First-principles data

r2SCAN, on the structure from r2SCAN, of the electrons alone, at long wavelengths predicts that Ho2O2Te (I4/mmm) has a n (r²SCAN) of 2.523 and a r2SCAN birefringence of 0.312.